Computed values

Compound; Symmetry; Case; Functional; Remark; V_rel (q = +1, E_F = VBM) [Å3]; Relaxation volume in charge state +1 with the Fermi level at the conduction band minimum [Å3]; dΔE_f/dε for (001) in-plane biaxial strain (positive in tension), q = +1, ε_F = 0 at the VBM [meV/%]; Rate of change of the formation energy with uniaxial-stress tensile strain along [100], q = +1, Fermi energy at the valence band edge, lowest value over orientations [meV/%]; Formation energy change per unit tensile strain under [100] uniaxial stress, highest value over orientations, q = +1, E_F at the valence band maximum [meV/%]
4H-SiC; P63mc; F on C's site next to a vacancy of C, in its lowest form at each charge; HSE06 hybrid DFT; not checked against measurements; 2.8; 3.1; 93; -55; 220